First-principles data

Crystal; Space group; Method; Result
Sc2GeS; P6_3/mmc; MACE-MPA-0 (machine-learned potential); "G_VRH 36.99 GPa; modulus of elasticity (Hill average) 94.12 GPa; C11 91.57 GPa; C12 41.36 GPa; C13 57.07 GPa; C33 155.6 GPa"
Hg5S4Te; I-4; GGA-PBEsol; "G_VRH 15.04 GPa; modulus of elasticity (Hill average) 41.35 GPa; C11 71.10 GPa; C12 43.87 GPa; C13 49.69 GPa; C33 66.87 GPa"
Ag2AuTlTiS4; P-42m; PET-OMat-S (machine-learned potential); "G_VRH 7.18 GPa; modulus of elasticity (Hill average) 20.26 GPa; maximum zone-centre phonon frequency ω_max of the modelled cell 381.4 cm⁻¹; Poisson's ratio (Hill) 0.411; longitudinal sound speed in the polycrystalline material 2.910 km/s; polycrystalline transverse sound velocity 1.134 km/s"
CsRbK2OI2; I4mm; N12; "G_VRH 4.28 GPa; modulus of elasticity (Hill average) 11.19 GPa; C11 23.70 GPa; C12 9.08 GPa; C13 3.46 GPa"